{"compound": "monoclinic HfO2", "system": "defect pair of a Mg-on-Hf substitution and a Li interstitial defect, charge 0, spin 1/2, about C1 symmetry, nucleus: O with 1 Li at 1.97 Å and 3 Hf at 2.08 to 2.25 Å, 2.63 Å from the atom with the most spin", "method": "HSE", "remark": "this charge is never the stable one", "¹⁷O principal hyperfine coupling constant (smallest in magnitude) [MHz]": -2.55, "oxygen-17 hyperfine interaction tensor eigenvalue with the middle absolute value [MHz]": -2.77, "¹⁷O A-tensor eigenvalue of largest magnitude [MHz]": -32.1, "core-polarisation term of the isotropic ¹⁷O HFCC [MHz]": 8.09}
{"compound": "HfZrO4", "space_group": "Pc", "system": "Al on Zr's site next to N on O's site, polar orthorhombic phase, Hf and Zr in alternate (001) planes, charge +1, spin 1/2, on the O site with 1 Hf and 2 Zr at a mean 2.11 Å, about C1 symmetry, nucleus: O with 1 Al at 1.92 Å and 2 Hf at 2.06 to 2.13 Å, 2.68 Å from the atom with the most spin", "method": "HSE", "¹⁷O principal hyperfine coupling constant (smallest in magnitude) [MHz]": -1.90, "oxygen-17 hyperfine interaction tensor eigenvalue with the middle absolute value [MHz]": -2.06, "¹⁷O A-tensor eigenvalue of largest magnitude [MHz]": -11.2, "core-polarisation term of the isotropic ¹⁷O HFCC [MHz]": 2.19}
{"compound": "monoclinic ZrO2", "space_group": "P21/c", "system": "Ti on Zr's site next to a vacancy of O, charge 0, spin 1, on the O site with 3 Zr at a mean 2.09 Å, about C1 symmetry, nucleus: O with 3 Zr at 2.06 to 2.12 Å, 3.67 Å from the atom with the most spin", "method": "HSE", "¹⁷O principal hyperfine coupling constant (smallest in magnitude) [MHz]": -1.86, "oxygen-17 hyperfine interaction tensor eigenvalue with the middle absolute value [MHz]": -1.90, "¹⁷O A-tensor eigenvalue of largest magnitude [MHz]": -5.53, "core-polarisation term of the isotropic ¹⁷O HFCC [MHz]": 0.79}
{"compound": "beta-Ga2O3", "space_group": "C2/m", "system": "defect pair of a Sn-on-Ga substitution and a Ga vacancy, charge 0, spin 1, on the Ga site with 4 O at a mean 1.84 Å and the Ga site with 4 O at a mean 1.84 Å, about C2h symmetry, nucleus: O with 2 Ga at 1.98 Å, with the most spin, mean of 2 alike", "method": "HSE", "¹⁷O principal hyperfine coupling constant (smallest in magnitude) [MHz]": 44.4, "oxygen-17 hyperfine interaction tensor eigenvalue with the middle absolute value [MHz]": 45.6, "¹⁷O A-tensor eigenvalue of largest magnitude [MHz]": -159, "core-polarisation term of the isotropic ¹⁷O HFCC [MHz]": 58.2}
{"compound": "θ-Al2O3", "system": "defect pair of a Mg-on-Al substitution and a Si-on-Al substitution, charge -1, spin 1/2, on the Al site with 4 O at a mean 1.77 Å and the Al site with 6 O at a mean 1.93 Å, about C1 symmetry, nucleus: O with 1 Si at 1.71 Å and 2 Al at 1.82 to 1.84 Å, 1.71 Å from the atom with the most spin", "method": "HSE", "remark": "this charge is never the stable one", "¹⁷O principal hyperfine coupling constant (smallest in magnitude) [MHz]": -147, "oxygen-17 hyperfine interaction tensor eigenvalue with the middle absolute value [MHz]": -148, "¹⁷O A-tensor eigenvalue of largest magnitude [MHz]": -192, "core-polarisation term of the isotropic ¹⁷O HFCC [MHz]": 9.21}